Formula	Space group	System	Functional	net spin moment [Bohr magnetons per atom]
La₂CoO₄	I4/mmm, tetragonal	-1% biaxial strain in the (001) plane	PBEsol	0.2